DFT results

monoclinic BaBiO<sub>3</sub> in C2/m, #12
functional: PBE
D(E) averaged from about 0.4 eV below to about 0.4 eV above E<sub>F</sub>: 0.071 states/eV per atom

(11-20) Ga<sub>3</sub>PAsSb surface in P3m1, #156, t<sub>film</sub> = 6.1 Å
functional: PBEsol
ionization potential: 5.00 eV

ordered CdTe<sub>0.5</sub>Se<sub>0.5</sub> in P-4m2, #115
functional: PBE
volumetric mass density: 5.438 g/cm^3
mean distance to the closest neighbouring atom: 2.746 Å
mean separation ⟨d⟩ between tellurium and its 4 closest neighbors: 2.840 Å
mean separation ⟨d⟩ between selenium and its 4 closest neighbors: 2.715 Å

WGeSi, (110) thin film, slab thickness of about 9 Å
functional: PBE
theoretical band gap E<sub>g</sub>: 0.00 eV

Sc2SeTe2 in R-3m, sheet, 1 layer
functional: LDA
remark: doubtful: it includes the strain energy of another functional's geometry
ΔH<sub>f</sub>: -1.35 eV per atom

(010) TaMo surface in Cmmm, #65, t<sub>film</sub> = 6.9 Å
functional: EAM (force field)
specific surface energy: 2.15 J m-2

willemite-II Si<sub>3</sub>N<sub>4</sub>, neutral interstitial N (N<sub>i</sub>), in the nitrogen-rich limit, using a cell of 28 atoms
functional: SevenNet-0+D3(BJ) (machine-learned potential)
formation energy E<sub>f</sub>: 4.36 eV

SrZnNF in P4/nmm, #129
functional: PBEsol
theoretical widest band gap in the vicinity of the Fermi level: 1.348 eV
theoretical HOMO-LUMO gap: 1.348 eV

Mg2ZnO3 in C2/c, Cu substituting for Zn, 1 in 6
functional: PBE
cell length a: 5.276 Å
cell length b: 9.006 Å
lattice parameter c: 5.280 Å
avg. dopant–NN distance (6 neighbors): 2.164 Å
ΔV<sub>atom</sub>/V<sub>atom</sub>: -0.113 %

AlIn7Ga4As12 in P1
functional: r2SCAN
remark: doubtful: it includes the strain energy of another functional's geometry
ΔH<sub>f</sub>: -0.39 eV per atom

GaP in R-3m, #166
functional: LDA
ΔH<sub>f</sub>: -0.29 eV per atom
measured: GaP (sphalerite, F-43m): formation enthalpy -24.9 kcal/mol (298 K, from cell with black phosphorus, emf)

ordered Zr<sub>0.5</sub>Ti<sub>0.5</sub>N in R-3m, #166, neutral O at an interstitial site (O<sub>i</sub>), supercell of 28 atoms
functional: PBE+U
D(E) averaged from about 0.4 eV below to about 0.4 eV above E<sub>F</sub>: 0.338 states/eV per atom